Simulation summary

the reaction CH2NH2* → CHNH2* + H* on Al-terminated NiAl(100) by rev-vdW-DF2 (remark: not checked against measurements) -> reaction energy (each species adsorbed separately) 0.23 eV